1. ZnHg3Se4 (R3m): r²SCAN (remark: without LO-TO splitting) highest-frequency Γ mode without LO–TO splitting 215 1/cm
2. ZnSc2SeTe3 (P1): r²SCAN low-frequency dielectric constant 10.1
3. Cu2SiSe3 (Cmc21): LDA (remark: doubtful: it includes the strain energy of another functional's geometry) formation energy from the elements -0.25 eV atom⁻¹
4. SnZnAsSb (I2_12_12_1): GGA-PBEsol lowest optical-branch frequency at the BZ center (negative for an imaginary mode) 49.24 1/cm, lattice thermal conductivity (κ_xx + κ_yy + κ_zz)/3 at 300 K 9.020 W/m·K, lattice thermal conductivity (κ_xx + κ_yy + κ_zz)/3 at 300 K with one isotope per element 9.184 W/m·K